Calculated properties

With harmonic transition-state theory on rev-vdW-DF2, we obtain for the reaction Al(iPr-amd)Cl* → AlCl* + iPr-amd* on Al-terminated θ-CuAl2(001) (iPr-amd: N,N'-diisopropylacetamidinate) (remark: this method missed its lab check on barriers) a log10 of the forward rate constant in s⁻¹ (200 °C) of 4.5, a log10 of the forward rate constant in s⁻¹ (300 °C) of 6.1, a log10 of the forward rate constant in s⁻¹ (400 °C) of 7.3 and a log10 of the backward rate constant in s⁻¹ (300 °C, per site at unit coverages) of 7.5.

With LC-ωPBE-D3(BJ)/SMD//B3LYP-D4, we obtain for the aqueous cleavage of the Ga-O bond of Ga(OH)2(H2O)-OZn(OH)(H2O)2 (a cluster model of an oxide of In, Ga, Zn or Sn, such as IGZO or ITO) by oxalic acid (3 further explicit waters, etchant at 1 mol/L, a path on which the metal first binds the new group) (remark: this method missed its lab check; the change with temperature is unreliable; rough, as its top isn't a saddle; the metal has fewer neighbors than in many solids, so may react far more easily than its film; the metal may hold too few waters; ωB97M-V's barriers on metals are below measured ones; forms with a further bridge, which can be much lower, were left out) a log10 of the Eyring rate per bond in s⁻¹ (80 °C, 1 mol/L of etchant) of 6.8.

Calculations on the cyclic adsorbate cyclo[CCCH₂CHCHCCH₂CH] on a Rh(211) slab with rev-vdW-DF2 yield a shortest bond from adsorbate C to surface Rh of 2.06 Å and a longest C-C bond length within the adsorbate of 1.55 Å.

With r²SCAN+rVV10//rev-vdW-DF2, we obtain for SiClN(CH₃)₂* → SiN(CH₃)₂* + Cl* on the Si-terminated tetragonal WSi₂(112) surface (remark: not checked against measurements) a reaction energy (each species adsorbed separately) of -0.09 eV.

Calculations on Bᵢ in diamond-cubic germanium (charge +1, no free-carrier scattering) with r²SCAN + T-matrix and Boltzmann transport (remark: this method missed its lab check on dopants that give free carriers) yield a threshold defect concentration (lowering the lattice thermal conductivity at 300 K by 10%) of 1.5e+19 cm⁻³ and a threshold defect concentration (lowering the lattice thermal conductivity at 300 K by 50%) of 4.5e+20 cm⁻³.

Calculations on the sixth transition state in the aqueous cleavage of the Si-N bond of Si(NH2)2F-NHSiH3 (a cluster model of silicon nitride) by HF (6 further explicit waters, etchant at 1 mol/L, associative path; at this point: H transfer) with B3LYP-D4/C-PCM yield a Si-N distance (bond to the leaving group) of 2.002 Å and a magnitude of the imaginary frequency of 951 cm-1.

Calculations on the gas-phase ion-pair formation e⁻ + MnI(CO)2 → Mn(CO)2⁺ + I⁻ + e⁻ with B2GP-PLYP-D3(BJ)//ωB97X-D3(BJ) (remark: not checked against measurements; spin-contaminated) yield a thermochemical threshold energy at 0 K of 6.31 eV.

With r²SCAN+rVV10, we obtain for GaMe3 adsorbed on α-quartz SiO2(0001) with 9.7 geminal silanols per nm² (coverage 0.70 per nm², intact) (remark: this method missed its lab check) an adsorption energy (negative if bound) of -0.73 eV.

Calculations on a N3≡Ga• dangling bond near the Si₃N₄/GaN polar-face interfaces (0.6 Å into the GaN from interface 1, the Ga face, (0001), of GaN against Si3N4, total charge 0, reaction: among the atoms of Ga-H + HF, a step that breaks Ga-H, Ga-F, Si-F and N-H and forms Ga-F and H-H) with r²SCAN + harmonic transition-state theory (remark: one path at one site in one model; a more direct path may be much lower; only H's modes are counted; no tunnelling; not checked against measurements) yield a kinetic isotope effect on the forward rate, hydrogen over deuterium (at 125 °C) of 2.6, a kinetic isotope effect on the forward rate, hydrogen over deuterium (at 400 °C) of 1.9, a kinetic isotope effect on the reverse rate, hydrogen over deuterium (at 125 °C) of 1.7 and a kinetic isotope effect on the reverse rate, hydrogen over deuterium (at 400 °C) of 1.7.

Calculations on (La, Ta) co-doped monoclinic HfO₂ (P21/c) with 12.5% La and 12.5% Ta on the cation sites (stress-free, one quasi-random Hf24La4Ta4O64 cell) with DFT (LDA) (remark: not checked against measurements; the polar phase is strongly distorted) yield an energy relative to the polar Pca21 phase of -2.4 meV per formula unit.

Calculations on the electron-induced loss of a singly charged hydrogen cation from gas-phase ReH₃ leaving neutral ReH₂ and 2 free electrons with r²SCAN-D4//ωB97X-D3(BJ) (remark: not checked against measurements; a ground state's spin is unsure) yield a thermochemical threshold energy at 0 K of 16.32 eV.

Calculations on the gas-phase dissociative electron attachment e⁻ + GeMeCl3 → GeCl3⁻ + CH3 with CCSD(T)//ωB97X-D3(BJ) (remark: not checked against measurements) yield a thermochemical threshold energy at 0 K of -0.42 eV.

With PBE0-D3(BJ)//ωB97X-D3(BJ), we obtain for SbCl₂⁻ formation by electron attachment to gas-phase SbOCl₂ with loss of a neutral oxygen atom (remark: not checked against measurements; a ground state's spin is unsure) a thermochemical threshold energy at 0 K of 1.14 eV.

With HSE06-D3(BJ)//r²SCAN+rVV10, we obtain for the reaction Sn(hfac)2* + 2 F* → Sn vacancy + SnF2(hfac)2(g) at a top Sn atom (originally bonded to 5 O and 1 F) on rutile SnO₂(110) fluorinated to a coverage of 9.3 F atoms/nm² (1.29 nm² cell) (remark: not checked against measurements; a state may be metastable; crowded by its periodic images; sensitive to the slab's thickness) a desorption energy of the etch product of 2.82 eV.

With harmonic transition-state theory on RPBE//rev-vdW-DF2, we obtain for the reaction SiCl* + H* → HCl* + Si* on Si-terminated tetragonal MoSi2(112) precovered with 7.3 Si per nm² (1.24 nm² cell) (remark: the surface itself rearranges; the layer rearranges into a lower form than its reference; the barrier may be too high, as the path starts above the reactants' lowest state; the search may have missed a lower arrangement of the layer) a log10 of the forward rate constant in s⁻¹ (200 °C, per site at unit coverages) of -6.1, a log10 of the forward rate constant in s⁻¹ (300 °C, per site at unit coverages) of -2.7, a log10 of the forward rate constant in s⁻¹ (400 °C, per site at unit coverages) of -0.2 and a log10 of the backward rate constant in s⁻¹ (300 °C, per site at unit coverages) of 9.7.

With LC-ωPBE-D3(BJ)/SMD//B3LYP-D4, we obtain for the aqueous cleavage of the Si-C bond of Si(OH)3-CH(SiH3)2 (a cluster model of SiC or SiCO) by OH⁻ (3 further explicit waters, etchant at 1 mol/L, associative path) (remark: this method missed its lab check; the change with temperature is unreliable) a log10 of the Eyring rate per bond in s⁻¹ (80 °C, 1 mol/L of etchant) of -0.7.